hexagonal tungsten carbide (P-6m2, no. 187), Fe impurity, chemical potentials bounded by the elemental phases or spontaneous vacancy formation, competing compounds not considered by RPBE on r2SCAN geometries (remark: the same calculation in r2SCAN missed its lab check; this route is in doubt) => equilibrium activation energy Q for diffusion via C vacancies in the W-rich limit, measured from its lowest-energy site 7.57 eV, equilibrium activation energy for diffusion by the C vacancy mechanism, relative to its most stable site (C-rich limit) 8.79 eV
TaC (Fm-3m), dissolved Cd, rich limits set by the pure elements or spontaneous vacancies, ignoring other compounds by RPBE on r2SCAN geometries (remark: the same calculation in r2SCAN missed its lab check) => equilibrium activation energy Q for diffusion via C vacancies in the Ta-rich limit, measured from its lowest-energy site 5.50 eV, equilibrium activation energy for diffusion by the C vacancy mechanism, relative to its most stable site (C-rich limit) 6.75 eV
TiC (Fm-3m), dissolved Bi, rich limits set by the pure elements or spontaneous vacancies, ignoring other compounds by PBEsol on r2SCAN geometries (remark: the same calculation in r2SCAN missed its lab check) => equilibrium activation energy Q for diffusion via C vacancies in the Ti-rich limit, measured from its lowest-energy site 2.99 eV, equilibrium activation energy for diffusion by the C vacancy mechanism, relative to its most stable site (C-rich limit) 3.88 eV
hexagonal molybdenum monocarbide (P-6m2, no. 187), Ga impurity, chemical potentials bounded by the elemental phases or spontaneous vacancy formation, competing compounds not considered by optB86b-vdW on r2SCAN geometries (remark: the same calculation in r2SCAN missed its lab check) => equilibrium activation energy Q for diffusion via C vacancies in the Mo-rich limit, measured from its lowest-energy site 3.76 eV, equilibrium activation energy for diffusion by the C vacancy mechanism, relative to its most stable site (C-rich limit) 5.11 eV